First-principles data

Compound, Symmetry, System, Theory, Electronic density of states near the Fermi level (within about 0.2 eV) [states/eV per atom]
orthorhombic ruthenium nitride (RuN2), No. 58, "(001) surface, film thickness 6.7 Å", HSE06, 0.207